Computed values

| crystal | functional | remark | result |
|---|---|---|---|
| bond scission of adsorbed WOF2 that gives WF2* and O* on tungsten (110) | rev-vdW-DF2 | the barrier may be too low, as DFT didn't follow the whole path | length of the breaking W-O bond in the transition state 2.62 angstrom; transition-state imaginary-mode wavenumber with immobile slab atoms, sign dropped 16 1/cm; Q_ads^TS (Bader, net) -1.38 e; ZPVE correction to the forward barrier height -0.02 eV |
| H* + WO(OH)* → H2O* + WO* on Si-terminated tetragonal WSi2(112) | rev-vdW-DF2 | the saddle is only one stage's, and another may be higher; DFT didn't follow the whole path | length of the breaking W-O bond in the transition state 2.09 angstrom; TS O···H distance (bond formation) 1.33 angstrom; transition-state imaginary-mode wavenumber with immobile slab atoms, sign dropped 1375 1/cm; Q_ads^TS (Bader, net) -0.74 e; ZPVE correction to the forward barrier height -0.06 eV |